DFT results

hexagonal close-packed platinum | WC+SOC | density of states within about 0.2 eV of the Fermi level 1.612 states/eV per atom | mean Fermi velocity 3.589 10⁵ m/s